crystal & symmetry & system & theory & remark & result \\
\hline
natisite-type TiNa₂GeO₅ & - & - & B1WC & - & calculated largest Eg near the Fermi energy 5.088 eV; calculated electronic gap between occupied and empty levels 5.088 eV \\
WNb₂TaC₄ & #160 & - & PET-OMat-S (machine-learned potential) & - & second-order elastic constant C44 195.0 GPa; Poisson's ratio (Voigt–Reuss–Hill average) 0.271; polycrystalline P-wave velocity 6.874 km/s; polycrystalline shear wave velocity 3.850 km/s; Debye characteristic temperature from elastic data 571.3 K \\
HgNaRb₂F₆(100) & #87 & t_film = 12.3 Å & r2SCAN meta-GGA & - & surface energy γ 0.4 J m-2 \\
A15 PtTi₃ & - & Fe-on-Ti substitution, 1 of 24 replaced & r2SCAN meta-GGA & doubtful: the cells may be in different spin or electronic states, so their differences needn't come from the stated change & electronic DOS in a window of about ±0.4 eV centered on the Fermi energy 0.908 states/eV per atom \\
ZnRh₉Nb₂ & #123 & - & r²SCAN+SOC & - & electronic DOS in a window of about ±0.4 eV centered on the Fermi energy 0.800 states/eV per atom \\
GeBi₂S₄ & #166 & - & rVV10 & - & V/N 25 Å³ per atom \\
BiCaBaBr(101̄1) & #166 & t_film = 9.0 Å & HISS & doubtful: it includes the strain energy of another functional's geometry & surface energy γ 0.4 J m-2 \\
SnPdAu₂(100) & #119 & t_film = 8.2 Å & HSE12s & - & calculated band gap 0.0 eV \\
RbBaBr3 & Pmmn & - & r2SCAN meta-GGA & doubtful & orientationally averaged effective hole mass (harmonic average) 3.118 mₑ \\
MnCo2Sn & P4/mmm & Ge substituting for Sn, 25% Ge & DFT (PBEsol) & - & electronic DOS in a window of about ±0.4 eV centered on the Fermi energy 0.543 states/eV per atom; spin polarisation of the electronic states near the Fermi level 33.40 %; total spin magnetic moment of the cell 20.01 μB; highest spin moment of any atom 3.115 μB \\
Al₄NP₃(112̄0) & #160 & t_film = 7.4 Å & HSE06 hybrid DFT & - & calculated band gap 2.3 eV \\
ScYTe(100) & #129 & t_film = 12.6 Å & r2SCAN meta-GGA & - & electronic DOS in a window of about ±0.2 eV centered on the Fermi energy 0.850 states/eV per atom \\
Zn₅Cu₂Rh & #12 & neutral Zn-on-Rh antisite, 32-atom supercell, referenced to the pure elements & HSE06 hybrid DFT & doubtful: it includes the strain energy of another functional's geometry & energy of formation 2.0 eV \\
Ni₃PdPtFe₃ & #99 & neutral Ni-on-Pt antisite, 32-atom supercell, referenced to the pure elements & r2SCAN meta-GGA & - & energy of formation 0.7 eV \\
GaZr₃HfSi & #5 & - & HISS & - & electronic DOS in a window of about ±0.4 eV centered on the Fermi energy 0.550 states/eV per atom; mixing enthalpy with respect to I422 Zr₄GaSi and I422 Hf₄GaSi 0.654 meV/atom \\
GaTl₂LiF₆ & #164 & neutral F vacancy, 30-atom supercell, referenced to the pure elements & HSE06 hybrid DFT & - & energy of formation 5.4 eV \\
Co₂CdF₆(101̄0) & #162 & t_film = 13.4 Å & HSE06 hybrid DFT & - & highest spin moment of any atom 2.737 μB \\
In₂AgAu₉ & #123 & neutral Au vacancy (site 3 of 4), 24-atom supercell, referenced to the pure elements & HSE06 hybrid DFT & doubtful: it includes the strain energy of another functional's geometry & energy of formation 0.4 eV \\
MoSi₂ & #62 & As-on-Si substitution (10-fold site), 1 of 16 replaced & HISS & - & electronic DOS in a window of about ±0.4 eV centered on the Fermi energy 0.086 states/eV per atom \\
ZnN₆ & #5 & As-on-Zn substitution, 1 of 4 replaced & DFT (PBEsol) & - & total spin magnetic moment of the cell 1 μB; highest spin moment of any atom 0.234 μB \\
HgZnMg₂Te₄ & #6 & - & HSE06 hybrid DFT & - & V/N 33 Å³ per atom \\
Ag₅ZrMg₄(110) & #123 & t_film = 8.9 Å & HSE06 hybrid DFT & - & electron work function 3.9 eV \\
Cs2KRbTe4Se2 & Cm & - & HSE06 hybrid DFT & - & calculated band gap 1.3 eV \\
Zn₅Cu₆Ge(001) & #10 & t_film = 6.4 Å & DFT (PBEsol) & doubtful & electronic DOS in a window of about ±0.2 eV centered on the Fermi energy 0.329 states/eV per atom \\
Cu₂Co(110) & #10 & t_film = 8.5 Å & HSE06 hybrid DFT & doubtful: it includes the strain energy of another functional's geometry & surface energy γ 1.5 J m-2 \\
rhombohedral β-CuCNS & - & vanadium-on-Cu substitution, dopant: V, 25% & LDA+U & - & total spin magnetic moment of the cell 4 μB; highest spin moment of any atom 2.834 μB \\
Ca6Sn2NF & Fm-3m & - & DFT (PBEsol) & - & ΔEf -1.3 eV per atom \\
SnZnS2 & P63mc & - & HSE06 hybrid DFT & - & calculated band gap 1.0 eV \\
SrRhAs & P63/mmc & La substituting for Sr, 1 in 8 & HISS & doubtful: the cells may differ in a second way, such as a distortion that only some of them made, so their differences needn't come from the stated change & electronic DOS in a window of about ±0.4 eV centered on the Fermi energy 0.532 states/eV per atom \\
CuNi(001) & #12 & t_film = 8.5 Å & vdW-DF-cx & - & electronic DOS in a window of about ±0.2 eV centered on the Fermi energy 1.244 states/eV per atom; highest spin moment of any atom 0.342 μB \\
Al₄Cu₂Ti(112̄0) & #160 & t_film = 5.6 Å & DFT (PBEsol) & - & electron work function 4.1 eV \\
Ti₅MgN₆ & #12 & Sn-on-Ti substitution (site 1 of 3), 1 of 15 replaced & BEEF-vdW & - & electronic DOS in a window of about ±0.4 eV centered on the Fermi energy 0.316 states/eV per atom \\